With DFT-r2SCAN, we obtain for Mg₂NbN₃ in P3̄m1, No. 164 a magnetic moment per atom of 0.00 Bohr magnetons per atom.
With DFT-r2SCAN, we obtain for Au₂HgP₂ in Cmcm, No. 63 a magnetic moment per atom of 0.00 Bohr magnetons per atom.
With DFT-r2SCAN, we obtain for Ni5Be4B in P4/mmm a magnetic moment per atom of 0.00 Bohr magnetons per atom.
With r²SCAN+rVV10, we obtain for Li₁₀Tl₂S₇ in Pmm2, No. 25 a magnetic moment per atom of 0.00 Bohr magnetons per atom.
Calculations on LiSbSe₂ in R3̄m, No. 166 with r²SCAN+rVV10 yield a magnetic moment per atom of 0.00 Bohr magnetons per atom.
Calculations on HfAuIn in F4̄3m, No. 216 with DFT-PBE yield a magnetic moment per atom of 0.00 Bohr magnetons per atom.
With DFT-r2SCAN, we obtain for MgMn₂Cr₂O₈ in C2/m, No. 12 a magnetic moment per atom of 0.00 Bohr magnetons per atom.
Calculations on CsIr2O6 in Fd-3m with DFT-PBE yield a magnetic moment per atom of 0.10 Bohr magnetons per atom.